First-principles data

- Fm-3m Al(100) on P4mm BaTiO3(100): r2SCAN+rVV10 shortest distance across 1.87 Å, interface dipole -0.0118 eV
- Y5Ge3(0001) (P63/mcm) deposited on InAs(111)A (F-43m): r2SCAN+rVV10 shortest distance across 2.56 Å, interface dipole -2.23 eV
- Im-3m Mo(110) on P-43m Cu3NbSe4(100): r2SCAN+rVV10 shortest distance across 2.54 Å, interface dipole -0.355 eV
- P63/mmc WB2(0001) on P63mc MgTe(10-10), fit 3: r2SCAN+rVV10 shortest distance across 2.74 Å, interface dipole 0.328 eV